Simulation summary

| Formula | Space group | Method | Result |
|---|---|---|---|
| U2S3I2 | C2/m | r2SCAN+rVV10 | conduction-band density-of-states effective mass 4.7 m_e; effective density of states at the conduction band edge at 300 K 2.5e+20 cm⁻³; E(next same-spin CB) − E(lowest CB) 0.06 eV; E_CBM(opposite spin) − E_CBM 0.57 eV; hole effective mass 1.7 m_e; hole DOS effective mass 1.7 m_e |
| F8 Li4 Zr1 | Pnma | DFT-r2SCAN | conduction-band density-of-states effective mass 6.7 m_e; effective density of states at the conduction band edge at 300 K 4.3e+20 cm⁻³; E_CB2 − E_CB1 0.00 eV; hole effective mass 4.0 m_e; hole DOS effective mass 7.5 m_e; hole effective density of states (Nv) at 300 K 5.1e+20 cm⁻³ |
| Ruddlesden–Popper SrPr2Al2O7 | - | DFT-r2SCAN | conduction-band density-of-states effective mass 0.60 m_e; effective density of states at the conduction band edge at 300 K 1.2e+19 cm⁻³; E_CB2 − E_CB1 1.59 eV; hole effective mass 1.4 m_e; hole DOS effective mass 3.2 m_e; hole effective density of states (Nv) at 300 K 1.4e+20 cm⁻³ |
| C13H7ClN2O2 | P-1 | r2SCAN+rVV10 | conduction-band density-of-states effective mass 7.7 m_e; effective density of states at the conduction band edge at 300 K 5.3e+20 cm⁻³; E_CB2 − E_CB1 0.07 eV; hole effective mass 4.6 m_e; hole DOS effective mass 6.5 m_e; hole effective density of states (Nv) at 300 K 4.1e+20 cm⁻³ |
| Rb2 S6 Sc2 Zr1 | C2/m | r2SCAN+rVV10 | conduction-band density-of-states effective mass 1.9 m_e; effective density of states at the conduction band edge at 300 K 6.6e+19 cm⁻³; E_CB2 − E_CB1 0.25 eV; hole effective mass 0.70 m_e; hole DOS effective mass 1.9 m_e; hole effective density of states (Nv) at 300 K 6.5e+19 cm⁻³ |
| C36H34N2 | P-1 | r2SCAN+rVV10 | conduction-band density-of-states effective mass 10 m_e; effective density of states at the conduction band edge at 300 K 8.1e+20 cm⁻³; E_CB2 − E_CB1 0.33 eV; hole effective mass 2.7 m_e; hole DOS effective mass 4.4 m_e; hole effective density of states (Nv) at 300 K 2.3e+20 cm⁻³ |
| Ag2 O4 Pu1 | P2/m | DFT-r2SCAN | conduction-band density-of-states effective mass 9.0 m_e; effective density of states at the conduction band edge at 300 K 6.8e+20 cm⁻³; E(next same-spin CB) − E(lowest CB) 0.23 eV; E_CBM(opposite spin) − E_CBM 0.52 eV; hole effective mass 1.5 m_e; hole DOS effective mass 0.97 m_e |
| Cl2 Hg1 I1 | P-1 | r2SCAN+rVV10 | conduction-band density-of-states effective mass 2.2 m_e; effective density of states at the conduction band edge at 300 K 7.9e+19 cm⁻³; E_CB2 − E_CB1 1.90 eV; hole effective mass 0.10 m_e; hole DOS effective mass 2.4 m_e; hole effective density of states (Nv) at 300 K 9.3e+19 cm⁻³ |